Simulation summary

Task: estimate the HSEsol result for ordered SrSi0.75Ge0.25F (Pm) (remark: doubtful: it includes the strain energy of another functional's geometry).
Answer: ΔE_mix vs. R-3m SrGeF and R-3m SrSiF 1.512 meV atom⁻¹

Task: estimate the AM05 result for ordered SrSi0.25Ge0.75F (Pm) (remark: doubtful: it includes the strain energy of another functional's geometry).
Answer: ΔE_mix vs. R-3m SrGeF and R-3m SrSiF 2.915 meV atom⁻¹